First-principles data

HSE06 ΔSCF on r²SCAN geometries gives a Ga atom (neighbours O at 1.79, 1.83, 1.83 and 1.89 Å; nearest metal Ga at 3.08 Å; 3.79 Å from the defect) at interstitial H (charge +1; as a hydroxyl; nearest metals Ga at 2.4 Å, Zn at 2.5 Å, In at 2.7 Å, Ga at 2.8 Å and In at 3.1 Å) in amorphous InGaZnO4 (remark: not checked against measurements; a learned potential made the glass; without the cell's charged background, about 0.2 eV higher per unit of positive charge) a core-level Ga 2p binding-energy shift (relative to its element's mean in the defect-free film) of 0.27 eV.